First-principles data

SrAsH in R3m by PBEsol+D3 (remark: without LO-TO splitting) → highest zone-center phonon frequency 1833 cm-1
ordered Mg0.8Cd0.2S in I-4m2 by PBEsol (remark: without LO-TO splitting) → highest zone-center phonon frequency 401 cm-1
HgIn4Sb4S in R3m by r2SCAN (remark: without LO-TO splitting) → highest zone-center phonon frequency 299 cm-1
Rb5CuSbAs in R3m by ωB97X → calculated smallest direct gap 5.110 eV